TiSi (space group No. 62), Ge hopping between interstitial positions, axes b < c < a; DFT-r2SCAN; Bader charge of Ge (in the lowest state): -1.23 e; magnetic moment of Ge (in the lowest state): 0 μB; relaxation volume (in the lowest state): 19.8 Å³; shortest Ge-Si distance (in the lowest state): 2.45 Å; shortest Ge-Ti distance (in the lowest state): 2.56 Å
α-cristobalite SiO2(101) with a single-silanol density of 4.9 nm⁻², reaction O-Sc(C5H5)2* + H2O → O-Sc(C5H5)(OH)* + CpH (co-reactant's ligand exchange; following O-H* + ScCp3 → O-Sc(C5H5)2* + CpH; the grafted Sc is bonded to one O and one OH of the surface), A_cell = 1.63 nm²; RPBE//r2SCAN+rVV10 (remark: not checked against measurements); reaction energy (from the separated reactants to the separated products): -0.38 eV; reaction energy (from the separated reactants to the separated products, at the best site found): -1.30 eV; reaction energy (from the separated reactants to the adsorbed products, before desorption): -0.36 eV; desorption energy of the gaseous product: -0.03 eV
θ-Al2O3, Si(Al)-Si(Al) complex, charge +1, spin 1/2, on the Al site with 4 O at a mean 1.77 Å and the Al site with 4 O at a mean 1.77 Å, about Cs symmetry, nucleus: Al with 6 O at 1.86 to 2.00 Å, 3.31 Å from the atom with the most spin; r2SCAN on HSE06 geometries (remark: this charge is never the stable one); quadrupole coupling eQVzz/h of ²⁷Al: 3.34 MHz; net spin on the atom (in its Voronoi cell): 0.019 electrons
amorphous InGaZnO_x (In/Ga/Zn molar ratio 10/1/1), O atom (bonded to 3 In and 1 Zn; 3.30 Å from the defect) at interstitial H (charge +1; as a hydroxyl; nearest metals Zn at 2.5 Å, In at 2.8 Å, In at 2.9 Å, In at 3.0 Å and In at 3.0 Å); DFT-r2SCAN (remark: such values missed their lab check; a learned potential made the glass; the structure isn't a minimum in HSE06; includes a lasting rearrangement of the glass); quadrupole coupling C_Q of ¹⁷O: 1.91 MHz; field-gradient asymmetry η: 0.29
cleavage of CH3OH* into CH2OH* and H* on the (10-15) face of ruthenium predosed with 1.2 chd per square nanometre, 1.69 nm² cell, chd: 1,3-cyclohexadiene; r2SCAN+rVV10//rev-vdW-DF2 (remark: not checked against measurements); reaction energy (each species adsorbed separately): -0.36 eV
non-crystalline In-Zn oxide of metal composition In:Zn = 1:5, O atom (bonded to 1 In and 3 Zn; 2.76 Å from the defect) at two interstitial H from a split H2 (charge 0; as one H on metal and a hydroxyl; the metals nearest to either H are Zn at 1.6 Å, Zn at 2.4 Å, Zn at 2.5 Å, In at 2.6 Å and In at 2.7 Å); DFT-r2SCAN (remark: not checked against measurements; a learned potential made the glass; includes a lasting rearrangement of the glass; with the core hole its sign may differ); initial-state O 1s binding-energy shift (relative to its element's mean in the defect-free film): -0.28 eV; initial-state O 1s binding-energy shift (relative to the same atom without the defect): -0.05 eV
CHC adsorbed on Rh(100); rev-vdW-DF2; shortest bond from adsorbate C to surface Rh: 2.00 Å; C-C bond length within the adsorbate: 1.37 Å; C-H bond length within the adsorbate: 1.09 Å
NO on Al/Ru-terminated RuAl(110); detailed balance with unit sticking on optB88-vdW//rev-vdW-DF2 (remark: the same calculation in rev-vdW-DF2 missed its lab check on binding energies); log10 of the desorption rate constant in s⁻¹ (200 °C): -12.8; log10 of the desorption rate constant in s⁻¹ (300 °C): -7.8; log10 of the desorption rate constant in s⁻¹ (400 °C): -4.3
wurtzite GaN, Mg(Ga)-Mg(Ga) complex, charge -1, spin 1/2, about Cs symmetry, nucleus: Mg with 4 N at 2.00 to 2.14 Å, part of the defect, 2.14 Å from the atom with the most spin; r2SCAN on HSE06 geometries; quadrupole coupling eQVzz/h of ²⁵Mg: 12.2 MHz; net spin on the atom (in its Voronoi cell): 0.012 electrons
polar orthorhombic (Pca21) Hf0.5Zr0.5O2 with Gd on 6.25% of the cation sites and compensating vacancies on 1.56% of the O sites, (001) film at +2% biaxial strain, one quasi-random Hf15Zr15Gd2O63 cell, lowest unconstrained path found for polarization reversal in 32 formula units; r2SCAN+rVV10 (remark: not checked against measurements; the path passes a structure below both polar states; may be too low; its saddle is one of uniform reversal); switching barrier: 13.1 meV per formula unit
oxygen vacancy in amorphous In–Si–O (In:Si = 14:1), averaged over sites; DFT-HSE06 (remark: a learned potential made the glass; probably too shallow; leaves out levels buried in the valence band, so may be too shallow; some of its traps are shallow in r2SCAN, and may ionise in a larger cell); filled Kohn-Sham defect level relative to the conduction band minimum (charge 0): -0.82 eV
TiSi2 (space group No. 70), H(i)-V(Ti) complex, a < b < c axis setting; DFT-PBEsol (remark: not checked against measurements); formation energy relative to that of H's most stable site (extreme Ti-rich limit, where a native defect costs no energy): 3.92 eV; formation energy relative to that of H's most stable site (extreme Si-rich limit, where a native defect costs no energy): 0.39 eV; formation energy relative to that of H's most stable site (chemical potentials midway between their two extremes): 2.15 eV
pyridine adsorbed on hydroxylated monoclinic ZrO2(-111), with 2.3 terminal OH, 2.3 bridging OH and 2.3 H2O per nm², coverage 0.75 per nm², intact; r2SCAN+rVV10 (remark: not checked against measurements); adsorption energy (negative if bound): -1.34 eV
interstitial carbon near the interface of nitridated SiO2 on 4H-polytype SiC(11-20), interface 2, site 7.3 Å inside 4H-SiC, bonding (1C, 2Si) at +2 and (1C, 3Si) at -2; DFT-HSE06 (remark: one site in one model; this method missed its lab check; includes rebonding); vertical level above valence band of 4H-SiC (charge 0 to -1): 3.15 eV; relaxation energy after the vertical transition (charge 0 to -1): 0.55 eV; vertical level above valence band of 4H-SiC (charge -1 to 0): 1.39 eV; relaxation energy after the vertical transition (charge -1 to 0): 1.21 eV; mass-weighted displacement ΔQ between the charge states (0/-1): 13.8 amu^½ Å
normal spinel MgAl2O4, Pt(Mg); DFT-HSE06; emission width at 300 K (electron capture at charge +1): 0.75 eV
single Ti-for-Zr substitution 4.6 Å under the terminating Si plane of ZrSi2(021), cell axes ordered c < a < b; RPBE on rescaled rev-vdW-DF2 geometries (remark: the same calculation in rev-vdW-DF2 missed its lab check on pure metals); substitution energy (Ti taken from solid Ti, Zr returned to solid Zr): 0.53 eV
monoclinic HfO2 (space group P21/c), Y on Hf's site next to interstitial H, charge +1, spin 1/2, about C1 symmetry, nucleus: Hf with 7 O at 2.06 to 2.19 Å, 2.17 Å from the atom with the most spin; DFT-HSE06 (remark: the isotropic part lacks core polarization); principal ¹⁷⁷Hf hyperfine value (smallest in size): -15.5 MHz; principal ¹⁷⁷Hf hyperfine value (middle in size): -16.7 MHz; principal ¹⁷⁷Hf hyperfine value (largest in size): -18.1 MHz
O vacancy near the amorphous La2O3/amorphous HfO2 interface, 5.2 Å from interface 2 in a-HfO2, coordinated by 3 Hf, E_F at the a-La2O3 VBM, chemical potential referenced to O2 molecules; DFT-HSE06 (remark: one site in one model; not checked against measurements); formation energy (charge -1): 10.34 eV; formation energy (charge -2): 14.65 eV
diamond cubic Si (space group No. 227), Au(Si)-Ge(Si) complex, charge 0, spin 3/2, about C3v symmetry, nucleus: Si with 3 Si at 2.34 Å and 1 Au at 2.42 Å, 2.42 Å from the atom with the most spin, mean of 3 alike; DD-PBE0 on HSE06 geometries (remark: the ground state is unsure); net spin on the atom (in its Voronoi cell): 0.278 electrons
a shorted capacitor of tetragonal (P4mm) PbZr0.5Ti0.5O3 (001) between TiN(001) electrodes, 17 cation planes thick, ending in PbO, ordered alloy, rock-salt TiN strained to fit the film, abrupt single-domain model; spin-polarized r2SCAN+rVV10 on geometries relaxed without spin (remark: the same calculation in r2SCAN+rVV10 missed its lab check; the electrode is strained by up to 5.5%; sensitive to spin; a band edge is near the Fermi level in r2SCAN+rVV10, so carriers may spill into the film; electrons in the film probably pin an interface's barrier; includes any change in the interface's bonding); change in the electron barrier on polarization switching (pointing away from the electrode minus toward it): -0.45 eV
amorphous InGaZnO_x (In/Ga/Zn molar ratio 2/1/3), O atom (bonded to 2 In and 1 Zn; 3.10 Å from the defect) at an O vacancy (charge 0; the missing O was bonded to 1 In and 2 Zn; nearest metals Zn at 1.2 Å, In at 1.8 Å, Zn at 2.5 Å, Zn at 3.3 Å and Zn at 3.3 Å); DFT-r2SCAN (remark: not checked against measurements; a learned potential made the glass; with the core hole its sign may differ); initial-state O 1s binding-energy shift (relative to its element's mean in the defect-free film): -0.75 eV; initial-state O 1s binding-energy shift (relative to the same atom without the defect): 0.01 eV
adsorbate-free diamond(100)-(2×1) with symmetric dimers, etch step CHF3(g) → CF2 (near the surface, with no covalent bond to it) + F (on 1 C) + H (on 1 C) (CHF3 breaking its C-F bond), A_cell = 1.01 nm²; r2SCAN+rVV10 (remark: other bonds change too; r2SCAN+rVV10's magnetism here may be an artefact); zero-point correction to the activation barrier (from the adsorbed state): -0.15 eV; zero-point correction to the transition-state energy (relative to the separated reactants): -0.12 eV
amorphous InGaZnO_x (In/Ga/Zn molar ratio 1/1/4), O atom (bonded to 1 In and 3 Zn at 1.95 to 2.48 Å), quenched, defect-free, sample ID 6; r2SCAN with semicore states (remark: such values missed their lab check; a learned potential made the glass); quadrupole coupling C_Q of ¹⁷O: -1.77 MHz
protolytic ligand substitution of PtF6(g) with CH3CH(CH3)OH(g) that produces Pt(CH3CH(CH3)O)F5(g) and releases HF(g); ωB97X-D3(BJ); transition-state entropy at 298 K and 1 bar (relative to the separated reactants, triplet path, step 2 of 2): -138.1 J/(mol K); zero-point contribution to the transition-state enthalpy (relative to the separated reactants, triplet path, step 2 of 2): -6.5 kJ/mol
Zr4Al3 (space group No. 191), C(i)-V(Al) complex, in a hole beside the vacant site; RPBE + defect scattering theory (remark: not checked against measurements); residual resistivity in the dilute limit (averaged over directions): 54.1 μΩ cm per at.%
non-crystalline GeS2, reaction S-S + H2O → S-OH + H-S of one molecule with one S-S bond, one 2.06 Å S–S bond picked for a low transition state, attacked S bonded to 1 S and 1 Ge, leaving S bonded to 1 S and 1 Ge at 100° to the bond; r2SCAN+rVV10 (remark: not checked against measurements; a learned potential made the glass); energy of the molecule beside the bond before it reacts (relative to the free gas and the empty glass): -0.47 eV
amorphous In2O3 (a-In2O3), In atom (bonded to 5 O; 3.28 Å from the defect) at two interstitial H from a split H2 (charge 0; as one H on metal and a hydroxyl; the metals nearest to either H are In at 1.7 Å, In at 2.7 Å, In at 2.8 Å, In at 2.9 Å and In at 3.2 Å); HSE06 on r2SCAN geometries (remark: such values missed their lab check, which had only other elements; a learned potential made the glass; includes a lasting rearrangement of the glass); quadrupole coupling C_Q of ¹¹⁵In: 151 MHz
vacancy-compensated La-doped Pca2₁ Hf0.75Zr0.25O2, La on 6.25% of cation sites and vacancies on 1.56% of O sites, unstressed, a single quasi-random Hf23Zr7La2O63 supercell, uniform P reversal in which polar and spacer layers trade places; DFT-r2SCAN (remark: not checked against measurements); switching barrier: 59.9 meV per formula unit; energy of the reversed state relative to the start, with the dopants left in place: 28.9 meV per formula unit; spontaneous polarization (half the charge switched along c): 44.3 μC/cm²
SiO2 on Si0.5Ge0.5(001) strained to the silicon lattice, Si dangling bond (backed by two Si and one Ge, a centre of the Pb family) near the interface, 0.9 Å into the Si0.5Ge0.5 from interface 1, total charge 0, reaction: Si• + HCl → Si-Cl + H; RPBE (remark: one path at one site in one model; a route with other bond changes is lower; the released atom ends up bonded, not free; not checked against measurements); energy of the transition state relative to the neutral dangling bond alone and HCl in the gas: 1.74 eV
wurtzite AlN, B(Al)-Ca(Al) complex, charge 0, spin 1/2, about Cs symmetry, nucleus: N with 4 Al at 1.87 to 1.89 Å, 2.9 Å from the atom with the most spin, mean of 2 alike; DFT-HSE06; isotropic ¹⁴N hyperfine coupling a: 3.69 MHz; axial ¹⁴N hyperfine coupling b (A∥ = a + 2b): 2.46 MHz; quadrupole coupling eQVzz/h of ¹⁴N: -0.26 MHz; field-gradient asymmetry η: 0.46; net spin on the atom (in its Voronoi cell): 0.042 electrons; net s spin on the atom (in its PAW sphere): 0.002 electrons
Ti5Si3 (space group No. 193), vacancy-mediated Fe diffusion, occupying the Ti lattice site, associated with a missing Ti atom; optB86b-vdW on r2SCAN geometries (remark: the same calculation in r2SCAN missed its lab check; a lower path may be missing); activation energy of diffusion at a fixed vacancy concentration: 2.59 eV
2H-WSe2 (space group No. 194), Cl(Se)-Ta(W) complex, 2H polytype, experimental lattice constants, charge state 0; DFT-r2SCAN (remark: such values missed their lab check, which had only other elements); initial-state W 4f binding-energy shift from the perfect crystal (mean over 2 atoms 2.6 Å from the defect's centre): 0.20 eV; initial-state Se 3d binding-energy shift from the perfect crystal (one atom 2.6 Å from the defect's centre): -0.17 eV; initial-state Se 3d binding-energy shift from the perfect crystal (mean over 2 atoms 2.7 Å from the defect's centre): -0.25 eV; initial-state W 4f binding-energy shift from the perfect crystal (one atom 3.5 Å from the defect's centre): -0.07 eV; initial-state Se 3d binding-energy shift from the perfect crystal (mean over 2 atoms 3.5 Å from the defect's centre, the lower in value of 2 sorts there): -0.22 eV; initial-state Se 3d binding-energy shift from the perfect crystal (mean over 2 atoms 3.5 Å from the defect's centre, the higher in value of 2 sorts there): 0.03 eV